Q: What does LAK on r2SCAN geometries give for an O atom (bonded to 1 In and 3 Zn; 3.06 Å from the defect) at interstitial H (charge -1; as H on metal; nearest metals Zn at 1.6 Å, In at 1.9 Å, Zn at 2.9 Å, In at 3.1 Å and Ga at 3.2 Å) in amorphous InGaZnO$_4$ quenched at 270 K/ps (remark: such values missed their lab check; a learned potential made the glass; usually not the lowest form at this charge; the sign means little, as η is near 1)?
A: The quadrupole coupling C_Q of ¹⁷O is -1.56 MHz.